DFT results

1. Au on Si's site near the interface of pseudomorphic Si0.75Ge0.25 on Si(001), 2.1 Å into the Si0.75Ge0.25 from interface 1, at a site bonded to 4 Si: hybrid DFT (HSE06) (remark: one site in one model) integrated spin density in charge state -1 0.00 μ_B, d(Au–Si), shortest bond of the Au atom, q = -1 2.384 angstrom, Q(Au) from IAO analysis, charge state -1 0.65 e
2. one F atom on free-standing graphene with a six-atom hole (one ring) whose 6 rim atoms each carry one F, landing-site geometry: HSE06-D3(BJ) on r2SCAN+rVV10 geometries total magnetic moment 1 μ_B
3. •N≡Ga3 dangling bond with an added Cl, near the interface of Si3N4 on polar-face Al0.25Ga0.75N, 1.0 Å deep in Al0.25Ga0.75N, interface 2, N-face (000-1) Al0.25Ga0.75N/Si3N4: hybrid DFT (HSE06) (remark: one site in one model; the passivant also bonds to other atoms) integrated spin density in charge state +2 0.00 μ_B, d(Cl–N), shortest bond of the Cl atom, q = +2 1.651 angstrom, Q(Cl) from IAO analysis, charge state +2 0.89 e
4. Ga_Al near the a-Al2O3/a-In3GaZn2O8 interface, site in the amorphous Al2O3 film, 2.3 Å off interface 2, CN = 4 (O): hybrid DFT (HSE06) (remark: one site in one model) integrated spin density in charge state 0 0.00 μ_B, d(Ga–O), shortest bond of the Ga atom, q = 0 1.792 angstrom, Q(Ga) from IAO analysis, charge state 0 1.13 e